Computed values

crystal & case & method & remark & result \\
\hline
first transition state for Sn-O bond cleavage by HF with H$_{3}$O⁺ in the SnO$_{2}$ cluster model Sn(OH)$_{2}$F-OSn(OH)$_{3}$ in water & 3 further explicit waters, etchant at 1 mol/L, its parts already together, a path on which the metal first binds the new group; at this point: Sn-F forms and 2 H transfers & ωB97M-V/SMD//B3LYP-D4 & the vibrations don't confirm a saddle & Sn–O(leaving group) Wiberg bond index 0.38; IAO partial charge of the central Sn 2.03 e; IAO charge q(O) of the leaving atom -0.84 e; Wiberg index for the partially formed Sn-F bond 0.03 \\
the first transition state in the aqueous cleavage of the Sn-O bond of Sn(OH)3-OSn(OH)2CH3 (a cluster model of a tin-oxo resist) by HF with H3O⁺ & 3 further explicit waters, etchant at 1 mol/L, its parts already together, a path on which the metal first binds the new group; at this point: Sn-F forms & ωB97M-V/SMD//B3LYP-D4 & - & Sn–O(leaving group) Wiberg bond index 0.71; IAO partial charge of the central Sn 1.98 e; IAO charge q(O) of the leaving atom -1.02 e; Wiberg index for the partially formed Sn-F bond 0.05 \\
transition state 3 in the aqueous-phase Sn–O scission of the SnO$_{2}$ model cluster Sn(OH)$_{3}$-OSn(OH)$_{3}$ by HF & no further explicit waters, etchant at 1 mol/L, a path on which the metal first binds the new group; at this point: Sn-O breaks & ωB97M-V/SMD//B3LYP-D4 & - & Sn–O(leaving group) Wiberg bond index 0.04; IAO partial charge of the central Sn 2.07 e; IAO charge q(O) of the leaving atom -0.90 e \\
the first transition state in the aqueous cleavage of the Sn-O bond of Sn(OH)3-OSn(OH)3 (a cluster model of SnO2) by HF2⁻ & no further explicit waters, etchant at 1 mol/L, a path on which the metal first binds the new group; at this point: Sn-F forms and H transfer & ωB97M-V/SMD//B3LYP-D4 & - & Sn–O(leaving group) Wiberg bond index 0.67; IAO partial charge of the central Sn 1.99 e; IAO charge q(O) of the leaving atom -1.03 e; Wiberg index for the partially formed Sn-F bond 0.05 \\
the first transition state in the aqueous cleavage of the Sn-O bond of Sn(OH)3-OSn(OH)3 (a cluster model of SnO2) by HCl & 3 further explicit waters, etchant at 1 mol/L, its parts already together, a path on which the metal first binds the new group; at this point: Sn-Cl forms and H transfer & ωB97M-V/SMD//B3LYP-D4 & - & Sn–O(leaving group) Wiberg bond index 0.37; IAO partial charge of the central Sn 1.94 e; IAO charge q(O) of the leaving atom -0.84 e; Wiberg index for the partially formed Sn-Cl bond 0.14 \\
second intermediate in the aqueous cleavage of the Sn-O bond of Sn(CH3)(OH)2-OSn(OH)2CH3 (a cluster model of a tin-oxo resist) by two HF & 3 further explicit waters, etchant at 1 mol/L, its parts already together, a path on which the metal first binds the new group; at this point: with the bond whole and a new group other than water on the metal & ωB97M-V/SMD//B3LYP-D4 & - & Sn–O(leaving group) Wiberg bond index 0.65; IAO partial charge of the central Sn 1.87 e; IAO charge q(O) of the leaving atom -1.00 e; new-bond Sn–F Wiberg index 0.40 \\
first transition state in the aqueous cleavage of the Sn-O bond of Sn(OH)3-OZn(OH)(H2O)2 (a cluster model of an oxide of In, Ga, Zn or Sn, such as IGZO or ITO) by HF2⁻ & 3 further explicit waters, etchant at 1 mol/L, a path on which the metal first binds the new group; at this point: Sn-F forms & ωB97M-V/SMD//B3LYP-D4 & - & Sn–O(leaving group) Wiberg bond index 0.45; IAO partial charge of the central Sn 1.94 e; IAO charge q(O) of the leaving atom -1.01 e; Wiberg index for the partially formed Sn-F bond 0.08 \\
second intermediate in the aqueous cleavage of the Sn-O bond of Sn(OH)3-OZn(OH)(H2O)2 (a cluster model of an oxide of In, Ga, Zn or Sn, such as IGZO or ITO) by HF2⁻ & 3 further explicit waters, etchant at 1 mol/L, a path on which the metal first binds the new group; at this point: with the bond whole and a new group other than water on the metal & ωB97M-V/SMD//B3LYP-D4 & - & Sn–O(leaving group) Wiberg bond index 0.20; IAO partial charge of the central Sn 1.97 e; IAO charge q(O) of the leaving atom -0.78 e; new-bond Sn–F Wiberg index 0.41 \\
first transition state in the aqueous cleavage of the Sn-O bond of Sn(OH)3-OGa(OH)2(H2O) (a cluster model of an oxide of In, Ga, Zn or Sn, such as IGZO or ITO) by HCl & 3 further explicit waters, etchant at 1 mol/L, its parts already together, a path on which the metal first binds the new group; at this point: Sn-Cl forms & ωB97M-V/SMD//B3LYP-D4 & - & Sn–O(leaving group) Wiberg bond index 0.71; IAO partial charge of the central Sn 1.92 e; IAO charge q(O) of the leaving atom -1.01 e; Wiberg index for the partially formed Sn-Cl bond 0.17 \\
the first intermediate in the aqueous cleavage of the Sn-O bond of Sn(OH)3-OSn(OH)3 (a cluster model of SnO2) by two HF & 3 further explicit waters, etchant at 1 mol/L, its parts already together, a path on which the metal first binds the new group; at this point: with the bond whole and a new group other than water on the metal & ωB97M-V/SMD//B3LYP-D4 & - & Sn–O(leaving group) Wiberg bond index 0.42; IAO partial charge of the central Sn 2.02 e; IAO charge q(O) of the leaving atom -0.85 e; new-bond Sn–F Wiberg index 0.48 \\
second intermediate in the aqueous cleavage of the Sn-O bond of Sn(OH)3-OSn(OH)3 (a cluster model of SnO2) by two HF & 3 further explicit waters, etchant at 1 mol/L, its parts already together, a path on which the metal first binds the new group; at this point: with the bond whole and a new group other than water on the metal & ωB97M-V/SMD//B3LYP-D4 & - & Sn–O(leaving group) Wiberg bond index 0.40; IAO partial charge of the central Sn 2.04 e; IAO charge q(O) of the leaving atom -0.86 e \\
first intermediate in the aqueous cleavage of the Sn-O bond of Sn(OH)3-OSn(OH)3 (a cluster model of SnO2) by NH2OH (by its O) & 3 further explicit waters, etchant at 1 mol/L, a path on which the metal first binds the new group; at this point: with the bond whole and a new group other than water on the metal & ωB97M-V/SMD//B3LYP-D4 & - & Sn–O(leaving group) Wiberg bond index 0.40; IAO partial charge of the central Sn 1.94 e; IAO charge q(O) of the leaving atom -0.86 e \\